ωB97M-V//ωB97X-D3(BJ) run on gaseous Ru(OH)2F3 finished: energy of the quartet relative to the doublet = 25.5 kJ/mol